* CsKPH in P3m1: BEEF-vdW calculated bandgap 0.82 eV
* PbGe4SiN8 in R3m: BLYP (remark: doubtful: it includes the strain energy of another functional's geometry) E_form 0.49 eV/atom
* NiCuAl2 in P-6m2: SOGGA11 atomic volume 13.8 Å³/atom
* Ge2STe in R-3m: evGW@r²SCAN (remark: doubtful) calculated bandgap 0.20 eV
* BaCaCdSb2 in Cmc2_1: r2SCAN me* 0.29 m₀
* LaPdGaAl2 in Imm2: LDA (remark: doubtful: it includes the strain energy of another functional's geometry) E_form -0.71 eV/atom
* B2AsSb in R3m, +0.8% biaxial strain in the (0001) plane: PBEsol atomic volume 16.0 Å³/atom
* SnPt2Se6 in P-3m1: r²SCAN+D3(BJ) atomic volume 22.8 Å³/atom
* Ca3Cd2Cu2As4 in P-3m1: PBEsol lowest zone-center optical phonon frequency (negative if imaginary) 48.83 cm-1
* CsKRbIrH6 in F-43m: BEEF-vdW E_form -0.29 eV/atom
* HfTi2Au in P4/mmm: PET-OMat-S (machine-learned potential) (remark: without LO-TO splitting) highest optical phonon frequency at Γ 224 cm-1
* GeSi2 in I4_1/amd, +2.4% biaxial strain in the (001) plane: LDA E_strain 11.30 meV per atom, mean biaxial stress (tension positive) 3.563 GPa
* La4Ag2O in I4/mmm: PBEsol (remark: doubtful) electrical resistivity at 300 K 69.8 micro-ohm cm
* HfVSi2O7 in C2: HSE06 cell parameter a 6.528 angstrom, b-axis lattice constant 8.524 angstrom, c-axis length 4.715 angstrom, ρ_calc 5.149 g/cm^3, average nearest-neighbor distance 1.707 angstrom, ∠(a, c) of the conventional cell 102.2 deg
* MgTe in R-3m, -3% uniaxial strain along [11-20], other dimensions held: r²SCAN+D3(BJ) E_strain 5.499 meV per atom, uniaxial tensile stress (negative in compression) -1.814 GPa
* KZnHgAlS4 in C2: r2SCAN me* 0.26 m₀
* AlGaSe5 in I-4, at 0.5 GPa: r²SCAN+D3(BJ)-ATM (remark: without LO-TO splitting) highest optical phonon frequency at Γ 388 cm-1
* MgLaAg2Al in I-4m2: HSEsol N(E) within ~0.2 eV of EF 0.597 states/eV per atom
* TaHf2Mo3Al2 in C2: SevenNet-l3i5 (machine-learned potential) lowest zone-center optical phonon frequency (negative if imaginary) 96.52 cm-1
* ScAg2Ga2 in I4/mmm: PET-MAD-S 1.6 (machine-learned potential) E_form -0.28 eV/atom
* Al4NP3 in Amm2: GFN1-xTB (tight binding) G_VRH 34.59 GPa, VRH-averaged elastic modulus E 89.45 GPa, Poisson's ratio νH in the Hill approximation 0.293, Vickers hardness (empirical model) 5.223 GPa, polycrystalline longitudinal sound velocity 7.161 km s⁻¹, polycrystalline transverse sound velocity 3.875 km s⁻¹
* SrMgIrGa in R3m, on the lattice of SrMgNiGa: HSE12 N(E) within ~0.2 eV of EF 0.474 states/eV per atom
* YScZnAg in F-43m: vdW-DF3-opt1 N(E) within ~0.2 eV of EF 0.948 states/eV per atom, mean magnitude of the group velocity on the Fermi surface 3.281 10⁵ m/s
* HfZr2Ru3 in P4/mmm, -1.5% uniaxial strain along [001]: OFR2 N(E) within ~0.2 eV of EF 0.274 states/eV per atom, E_strain 4.090 meV per atom, uniaxial tensile stress (negative in compression) -5.075 GPa